hexagonal W₃Se₄S₂ in P6̄m2; r2SCAN meta-GGA (remark: or more); electron effective mass in the heaviest direction 50 m₀; highest hole effective mass in any crystal direction 50 m₀
orthorhombic FeGeSe₂ in Pmn2₁; r2SCAN meta-GGA (remark: or more); electron effective mass in the heaviest direction 50 m₀; highest hole effective mass in any crystal direction 50 m₀
orthorhombic Ta₃Pb₂CsO₁₀ in Amm2; r2SCAN meta-GGA (remark: or more); electron effective mass in the heaviest direction 50 m₀; highest hole effective mass in any crystal direction 50 m₀
BaSnV2O8 in C2/m; r2SCAN meta-GGA (remark: or more); electron effective mass in the heaviest direction 50 m₀
beta-vanadium pentoxide in P2₁/m; r2SCAN+rVV10 (remark: or more); electron effective mass in the heaviest direction 50 m₀
alpha-TiNBr in Pmmn; r2SCAN+D4 (remark: or more); electron effective mass in the heaviest direction 50 m₀; highest hole effective mass in any crystal direction 50 m₀
Pb2GaNbO6 in Cmc21; r2SCAN meta-GGA (remark: or more); electron effective mass in the heaviest direction 50 m₀
tetragonal Ta₂CaLi₂O₇ in I4/mmm; a calculation of effective masses (r2SCAN on HSE06's structure, without spin-orbit coupling) (remark: or more); electron effective mass in the heaviest direction 50 m₀
trigonal MnBr₂ (manganese(II) bromide) in P3̄m1; r2SCAN+U (remark: or more); electron effective mass in the heaviest direction 50 m₀; highest hole effective mass in any crystal direction 50 m₀
tetragonal HfBa₂S₄ in I4/mmm; r2SCAN+rVV10 (remark: or more); electron effective mass in the heaviest direction 50 m₀
orthorhombic Si₅H₄ in Imma; r2SCAN+rVV10 (remark: or more); electron effective mass in the heaviest direction 50 m₀; highest hole effective mass in any crystal direction 50 m₀
α-hafnium nitride iodide; r2SCAN+D4 (remark: or more); electron effective mass in the heaviest direction 50 m₀
rhombohedral NbRbS₂ in R3m; r2SCAN+rVV10 (remark: or more); electron effective mass in the heaviest direction 50 m₀
monoclinic Ga₃AsS₃ in Pc; r2SCAN meta-GGA; electron effective mass in the heaviest direction 0.26 m₀; vertical energy gap from the conduction band edge to the next band up 0.64 eV; DOS effective mass md* for holes 1.98 m₀; hole effective mass in the lightest direction 0.56 m₀; highest hole effective mass in any crystal direction 5.44 m₀; vertical energy spacing from the valence band edge to the next band below 0.22 eV
monoclinic Zr₂Cd₅S₄Cl₁₀ in P2; a calculation of effective masses (r2SCAN on HSE06+D3's structure, without spin-orbit coupling) (remark: or more); electron effective mass in the heaviest direction 50 m₀; highest hole effective mass in any crystal direction 50 m₀
monoclinic ordered W₀.₅Mo₀.₅O₃ in Pm; r2SCAN+D4 (remark: or more); electron effective mass in the heaviest direction 50 m₀; highest hole effective mass in any crystal direction 50 m₀